compound; symmetry; case; theory; remark; result
AgHg2InSe4; Ama2, orthorhombic; -; PET-MAD-S 1.6 (machine-learned potential); -; "Hill shear modulus 11.46 GPa; polycrystalline Young's modulus (Hill) 31.78 GPa; Γ-point frequency of the computational cell's topmost phonon branch 211.8 cm⁻¹; energy relative to the ordered I-42m structure 6.040 meV per atom; ν_VRH 0.387; isotropic aggregate VP 3.032 km/s"
Cu2Ag; I4/mmm; on the lattice of Pd2Ag; PET-OMat-S (machine-learned potential); -; "Hill shear modulus 18.46 GPa; polycrystalline Young's modulus (Hill) 48.88 GPa; elastic constant C11 95.52 GPa; elastic constant C12 25.04 GPa; elastic constant C13 31.81 GPa; elastic constant C33 57.57 GPa"
As2B5N3; Cm, monoclinic; -; MACE-MPA-0 (machine-learned potential); doubtful: it relaxed to a cell whose proportions differ from the given one's by over 8%; "Hill shear modulus 127.7 GPa; polycrystalline Young's modulus (Hill) 316.7 GPa; ν_VRH 0.240; Vickers hardness (empirical model) 19.29 GPa; isotropic aggregate VP 8.942 km/s; polycrystalline transverse sound velocity 5.231 km/s"
1T-HfS2; -; -; optB88-vdW; -; "Hill shear modulus 28.05 GPa; polycrystalline Young's modulus (Hill) 68.49 GPa; elastic constant C11 144.8 GPa; elastic constant C12 28.57 GPa; elastic constant C13 10.60 GPa"